Computed values

## CuAlH4 in Cmmm, (100) surface, 11.8 Å film
PBE results
vacuum work function: 4.20 eV

## ordered Sc0.5In0.5N, thin (100)-oriented layer, film thickness ~10 Å, {110}-oriented with respect to the parent cubic axes, Ga in place of the outermost Sc
PBE results
remark: doubtful
vacuum work function: 4.45 eV